DFT results

BrI3K2Te in Fmm2; HSE06; incompressibility 8 GPa
Sc2VAsO8 in I-4m2; PBEsol; incompressibility 158 GPa
SiZr2 in P-62m; r²SCAN; incompressibility 130 GPa
AtPSr2 in R-3m; r²SCAN; incompressibility 30 GPa
Y4Co2NiGa in Pmm2; PET-OMat-S (machine-learned potential); incompressibility 72 GPa
AgAu7Sn8Sb8 in P1; PET-MAD-S 1.6 (machine-learned potential); incompressibility 78 GPa
AsSc4Se4 in I4/m; PBEsol; incompressibility 68 GPa
Co8Ir in I4/mmm; r²SCAN; incompressibility 212 GPa